Within LDA, HfIrSi in P-62m (using the TiIrSi cell parameters) is found to have a near-Fermi-level density of states (DOS, window half-width ≈ 0.2 eV) of 0.462 states/eV per atom.
Within PBEsol, Ag2FeCuAs2O8 in P-4 is found to have a formation energy from the elements of -0.85 eV/atom.
Within PBEsol, chalcopyrite AgGaS2 in I-42d (+3.6% isotropic strain within the (100) plane) is found to have a directionally averaged hole effective mass (harmonic mean) of 0.355 m₀, a median optical excitation energy of 4.969 eV, an E(ε) − E(0) of 10.53 meV/atom and a mean biaxial stress (tension positive) of 2.283 GPa.
ordered In0.5Al0.5P0.5Sb0.5 in P2_1/m was studied in PBEsol, where its mean atomic volume equals 22.1 A^3/atom.
Within SevenNet-0 (machine-learned potential), Fe2Co3Ni2 in R3m is found to have a lowest optical phonon frequency at Γ (imaginary shown as negative) of 14.39 cm^-1.
Within PBEsol, NbSbO5 in P4/nmm is found to have a formation energy from the elements of -1.88 eV/atom.
Nb2Co3Zn2 in R-3m (↑↓↑↓ spin stacking of (10-10) planes) was studied in PBEsol, where its near-Fermi-level density of states (DOS, window half-width ≈ 0.4 eV) equals 0.623 states/eV per atom, its largest single-site spin moment (m_max) equals 0.551 Bohr magnetons and its ΔE vs. the FM-initialized calculation equals 10.93 meV per Co atom.
Nb6NiBi2 in P-62m was studied in PBEsol, where its near-Fermi-level density of states (DOS, window half-width ≈ 0.2 eV) equals 0.921 states/eV per atom.
Within LDA (VWN), Mn5Pt in Cmmm (+2.25% shear strain between [001] and [100]) is found to have a magnetic moment per atom of 0.00 Bohr magnetons per atom.
Within BLYP, TiVO4 in Pmc2_1 is found to have a magnetic moment per atom of 0.17 Bohr magnetons per atom.
ordered Sr1.5Ca2.5NiS6 in R32 was studied in PET-OMAD-S (machine-learned potential), where its mean atomic volume equals 21.0 A^3/atom.
Hf3Nb in Cmcm was studied in PET-OMat-S (machine-learned potential), where its incompressibility equals 111 GPa.